We ran r2SCAN on Ta2RhIrSn2 in F-43m, No. 216 and found that its E_f is -0.57 eV/atom.

When LiHfBiO in P4/nmm, No. 129 is calculated with HSE06, the E_f is -1.50 eV/atom.

When PbSn2IF5 in Cm, No. 8 is calculated with PBE, the E_f is -2.00 eV/atom.

When Ba2Cu3O4Cl2 in I4/mmm, No. 139 is calculated with HSE06, the E_f is -1.69 eV/atom.

When LiAlSi2O6 in C222, No. 21 is calculated with r²SCAN+D4, the E_f is -3.05 eV/atom. Measurements on LiAlSi2O6 (α-spodumene, C2/c) find a formation enthalpy of -3055 kJ/mol.

We ran r²SCAN+U+rVV10 on manganese dichloride (MnCl2) in P42/mnm, No. 136 and found that its E_f is -1.62 eV/atom. Experimentally, MnCl2 (trigonal, R-3m) has a formation enthalpy of -481 kJ/mol (298 K).

When ThU3S4 in Pm-3m, No. 221 is calculated with r2SCAN, the E_f is -1.82 eV/atom.

We ran r²SCAN+rVV10 on zinc(II) hydroxide (Zn(OH)2) in P21, No. 4 and found that its E_f is -1.28 eV/atom. Measurements on Zn(OH)2 (orthorhombic, P212121) find a formation enthalpy of -644 kJ/mol, or -1.33 eV/atom.

When CrSnF4 in I4/mcm is calculated with r²SCAN+U, the E_f is -2.50 eV/atom.

When LaIr2AlSi in P4/nmm is calculated with PBE, the E_f is -0.99 eV/atom.

We ran r²SCAN+rVV10 on Sr2CuO2F2 in I4/mmm, No. 139 and found that its E_f is -2.95 eV/atom.

When AuAsTe in Pca21, No. 29 is calculated with optB88-vdW, the E_f is -0.01 eV/atom.

We ran r²SCAN+U+rVV10 on CuNi(OH)6 in P1, No. 1 and found that its E_f is -0.96 eV/atom.

When Li13Cr5O18 in C2/c, No. 15 is calculated with r²SCAN+U+rVV10, the E_f is -2.15 eV/atom.

When TlBO3 in R-3c, No. 167 is calculated with r2SCAN, the E_f is -1.70 eV/atom.

We ran r2SCAN on AgHgGaSe3 in C2221, No. 20 and found that its E_f is -0.44 eV/atom.

We ran PBE on LiIr in Fd-3m, No. 227 and found that its E_f is -0.12 eV/atom.

When EuRu2Sb2 in I4/mmm, No. 139 is calculated with r2SCAN, the E_f is -0.52 eV/atom.

We ran HSE06+D3 on ZnSc2Se4 in Fd-3m, No. 227 and found that its E_f is -1.65 eV/atom.

When Ra2BaPtTe2 in P-3m1, No. 164 is calculated with r2SCAN, the E_f is -1.56 eV/atom.

We ran r2SCAN on LiAu2As in Cmme, No. 67 and found that its E_f is -0.30 eV/atom.

We ran r²SCAN+U on Ni3Fe3O8 in Cm, No. 8 and found that its E_f is -1.35 eV/atom.

We ran r2SCAN on CsTl3F4 in P63mc, No. 186 and found that its E_f is -2.10 eV/atom.

We ran PBE on FeTeI7 in R3m, No. 160 and found that its E_f is -0.13 eV/atom.